Computed values

When Mn5V4Nb (space group P4/mmm, No. 123) is calculated with r2SCAN, the N(E_F) is 0.50 per eV per atom.
We ran r2SCAN on FeTi3B7 (space group Cmcm, No. 63) and found that its iron electric field gradient (V_zz) is -1.75 ×10²¹ V/m² and its (V_xx − V_yy)/V_zz at the Fe site is 0.71.
When MgLiK2Cl5 (space group Cmc21, No. 36) is calculated with r2SCAN+rVV10, the Mg quadrupolar coupling magnitude is 5.75 MHz and the frequency of the uppermost Mg NQR line is 1.64 MHz.
We ran r2SCAN+rVV10 on Ba4SiP4 (space group P-43n, No. 218) and found that its average atomic basin volume of barium from Bader analysis is 29.0 Å^3, its average atomic basin volume of silicon from Bader analysis is 9.6 Å^3 and its average atomic basin volume of phosphorus from Bader analysis is 37.5 Å^3.
We ran r2SCAN on AuLa4Ge (space group Pnma, No. 62) and found that its formation enthalpy is -0.66 eV/atom.
When MoRh4Pt4 (space group P1) is calculated with r2SCAN, the 4d orbital population per Mo atom (occupied states) is 5.0, the Mo 4d-band center vs. E_F (occupied states) is -3.36 eV, the 4d orbital population per Rh atom (occupied states) is 8.2, the Rh 4d-band center vs. E_F (occupied states) is -2.88 eV, the 5d orbital population per Pt atom (occupied states) is 8.8 and the Pt 5d-band center vs. E_F (occupied states) is -3.90 eV.
When Ti2Mn2LaSr3O12 (space group R-3m, No. 166) is calculated with r2SCAN+U shifted to the HSE06 gap, the ordinary refractive index at 589 nm is 2.91 and the c-axis refractive index at 589 nm is 2.83.
We ran r2SCAN+rVV10 on Nb2TaFeSe10 (space group Pm, No. 6) and found that its mean atoms-in-molecules (AIM) charge on Fe is 0.75 e, its mean atoms-in-molecules (AIM) charge on Ta is 1.74 e, its mean atoms-in-molecules (AIM) charge on Nb is 1.65 e and its mean atoms-in-molecules (AIM) charge on Se is -0.58 e.
We ran r2SCAN+U on CoMgK2F6 (space group P4/mmm, No. 123) and found that its m*_DOS (electrons) is 35 m0, its conduction band effective density of states N_c at room temperature is 5.2e+21 cm⁻³, its ΔE to next CB (same spin) is 0.99 eV, its hole mass is 19 m0, its hole DOS effective mass is 16 m0 and its 300 K effective density of valence-band states N_V is 1.6e+21 cm⁻³.
When AlZnAgF6 (space group P-31c, No. 163) is calculated with r2SCAN, the m*_DOS (electrons) is 0.54 m0, the conduction band effective density of states N_c at room temperature is 1e+19 cm⁻³, the spacing of the two lowest CBs is 1.33 eV, the hole mass is 6.5 m0, the hole DOS effective mass is 23 m0 and the 300 K effective density of valence-band states N_V is 2.8e+21 cm⁻³.
When Ni4La3Ge2Si2 (space group Immm, No. 71) is calculated with r2SCAN, the bulk modulus B_0 is 106 GPa.
When Au4PtPd7 (space group P-1, No. 2) is calculated with r2SCAN, the plasma frequency is 3.87 eV, the root mean square (RMS) electron velocity on the Fermi surface is 2.87 ×10⁵ m/s, the resistivity–mean free path product (ρλ) is 12.1 ×10⁻¹⁶ Ω m², the minimum plasma frequency is 3.64 eV, the largest principal value of ω_p is 4.17 eV and the ρλ product along the best axis is 11.0 ×10⁻¹⁶ Ω m².
When SnAg4Ba2Sb3 (space group P-4m2, No. 115) is calculated with r2SCAN+rVV10, the Ba 5d projected DOS at the Fermi level (states/eV per Ba atom) is 0.24, the Ag 4d projected DOS at the Fermi level (states/eV per Ag atom) is 0.085, the Sn 5s projected DOS at the Fermi level (states/eV per Sn atom) is 0.037, the Sn 5p projected DOS at the Fermi level (states/eV per Sn atom) is 0.55, the Sb 5s projected DOS at the Fermi level (states/eV per Sb atom) is 0.021 and the Sb 5p projected DOS at the Fermi level (states/eV per Sb atom) is 0.48.
We ran HSE06 on C5H3BrOS (space group P21/c) and found that its calculated E_g is 3.45 eV.
We ran r2SCAN+U+rVV10 shifted to the HSE06 gap on NaBiCoCl6 (space group P-31c) and found that its zero-frequency electronic refractive index is 1.92, its high-frequency dielectric constant ε_∞ is 3.67, its real refractive index (589 nm) is 1.97, its birefringence in the long-wavelength limit is 0.069, its 589 nm birefringence is 0.077 and its Abbe number (ν_d) is 25.
We ran r2SCAN on ReTb2B6 (space group Pbam, No. 55) and found that its mean atoms-in-molecules (AIM) charge on Tb is 1.60 e, its mean atoms-in-molecules (AIM) charge on Re is 0.25 e and its mean atoms-in-molecules (AIM) charge on B is -0.57 e.
When Cs2KPuCl6 (space group P21/c) is calculated with r2SCAN+U, the saturation magnetisation μ_0M_s is 0.16 T.
We ran r2SCAN on VPd5Cu2 (space group Pbam) and found that its 3d orbital population per V atom (occupied states) is 3.7, its V 3d-band center vs. E_F (occupied states) is -2.14 eV, its 4d orbital population per Pd atom (occupied states) is 9.4, its Pd 4d-band center vs. E_F (occupied states) is -3.01 eV, its 3d orbital population per Cu atom (occupied states) is 9.7 and its Cu 3d-band center vs. E_F (occupied states) is -2.47 eV.
When M'-europium orthotantalate is calculated with r2SCAN, the electron effective mass along an axis tilted 6 degrees from [10−1] is 20 m0 and the electron effective mass along an axis tilted 4 degrees from [101] is 34 m0.
When VLaGe (space group P4/nmm, No. 129) is calculated with r2SCAN, the maximum sphere-projected spin moment is 1.66 μB.
We ran r2SCAN shifted to the HSE06 gap on TlRbCs2F6 (space group Fm-3m, No. 225) and found that its zero-frequency electronic refractive index is 1.51, its high-frequency dielectric constant ε_∞ is 2.27, its real refractive index (589 nm) is 1.52, its Abbe number (ν_d) is 62, its photon energy at which the direct absorption coefficient reaches 1 μm⁻¹ is 6.14 eV and its calculated absorption onset energy minus bandgap is 0.39 eV.
We ran r2SCAN on CoLi5H8 (space group Cmmm, No. 65) and found that its energy separation ΔE to the next valence band is 0.06 eV.
We ran r2SCAN on CaPdGa5 (space group P4/mmm) and found that its bare Drude plasma energy is 5.95 eV, its lowest of the three principal unscreened plasma energies is 5.31 eV, its energy of the lowest-lying plasmon is 13.68 eV, its −ε_1/ε_2 at 633 nm is 0.52, its α_s (opaque sample) is 29 % and its daylight transmission at 10 nm thickness is 17 %.
When Sn6SbSe3S2 (space group C2/m, No. 12) is calculated with r2SCAN+rVV10, the shortest Sn–S distance is 2.84 Å, the shortest Sn–Se distance is 2.86 Å and the shortest Sn–Sb distance is 3.00 Å.